| Crystal | Space group | Functional | Remark | Energy of mixing from SrAl2Te4 and SrAl2Se4 in the P4/nbm structure [meV/atom] |
|---|---|---|---|---|
| Sr2Al4Te5Se3 | P1 | hybrid DFT (HSE06) | doubtful: it includes the strain energy of another functional's geometry | 17.66 |
| orthorhombic SrAl2TeSe3 | Aem2 | LC-ωPBE | doubtful: it includes the strain energy of another functional's geometry | 16.79 |